| formula | system | functional | remark | relative enthalpy at 298 K (vs. separated reactants) [kJ mol⁻¹] |
|---|---|---|---|---|
| the product complex of the gas-phase ligand exchange SiBr4 + AlH3 → SiHBr3 + AlH2Br | singlet | PBE0-D3(BJ)//ωB97X-D3(BJ) | not checked against measurements | -115.1 |
| an intermediate of the gas-phase ligand exchange SiCl4 + AlH3 → SiHCl3 + AlH2Cl | singlet, with both the old and the new bonds | PW6B95-D3(BJ)//ωB97X-D3(BJ) | not checked against measurements | -4.3 |
| MoHCl4···AlH2Cl product complex formed by gas-phase ligand exchange between MoCl5 and AlH3 | spin-1/2 state | r2SCAN-D4//ωB97X-D3(BJ) (ωB97X-V for some structures) | not checked against measurements | -245.8 |
| the reactant complex of the gas-phase ligand exchange MoOCl3 + AlH3 → MoH(O)Cl2 + AlH2Cl | doublet | PW6B95-D3(BJ)//ωB97X-D3(BJ) | not checked against measurements | -126.0 |
| intermediate of the gas-phase ligand exchange MoO2Cl2 + Al(N(CH3)2)3 → MoO2(N(CH3)2)Cl + Al(N(CH3)2)2Cl | on the singlet surface, new bonds made with the old ones still present | ωB97M-V//ωB97X-D3(BJ) | not checked against measurements | -137.4 |
| reactant complex of the gas-phase ligand exchange Ir(CH2CHCHCH2)Cp + AlH3 → IrH(CH2CHCHCH2) + AlH2Cp | 2S+1 = 1 | PBE0-D3(BJ)//ωB97X-D3(BJ) | not checked against measurements | -89.1 |
| reactant-side complex (MoCl5 + HOSiH2OSiH2OH → Mo(OSiH2OSiH2OH)Cl4 + HCl, gas phase) | doublet; second reactant: a molecular model of a pair of neighbouring silanols; surface modeled: silica | PBE0-D3(BJ)//ωB97X-D3(BJ) | not checked against measurements | -67.6 |
| intermediate of the gas-phase protolysis Ru(dmpd)2 + HCl → Ru(dmpd)Cl + Hdmpd | singlet, whose only reacting bonds are the old Ru-C and the new H-C; Hdmpd: 2,4-dimethyl-1,3-pentadiene, dmpd: 2,4-dimethylpentadienyl | r2SCAN-D4//ωB97X-D3(BJ) | not checked against measurements | 28.6 |